Calculated properties

Compound, Symmetry, Theory, Magnetization M [μB/atom]
Li8Ta7VO24, P1, r²SCAN, 0.0
Hf2TiN3, I4/mmm, OFR2, 0.0
MnGa31Sb24As8, Cm, r2SCAN+rVV10, 0.1
Hf2Sb2H, P-4m2, r²SCAN, 0.0
Au16CrY15, Fm-3m, PBEsol, 0.0
Cu4SrF12, Immm, r2SCAN+U, 0.0
GaAgTe2, I-42d, HSE06, 0.0
Ru3Ge7, Im-3m, r²SCAN, 0.0
ZnMgGe2P4, I-4, HSE06, 0.0
Ge3Si, P-4m2, r2SCAN+rVV10, 0.0
AlSr2O3Br, P4/nmm, r²SCAN, 0.0
dreyerite (VBiO4), -, r2SCANh, 0.0